DFT results

Er substituting for Ir in IrN2 [P21/c] (1 in 12) was studied in SevenNet-0 (machine-learned potential), where its substitutional energy equals -4.42 eV.